Compound, System, Functional, Mean distance from N to 4 Sn neighbours (for the defect's N) [Å]
romarchite (tin monoxide), "nitrogen–vacancy complex (N_O–V_O), charge -1, C1 but nearly C2 symmetry", RPBE at r²SCAN's lattice, 2.205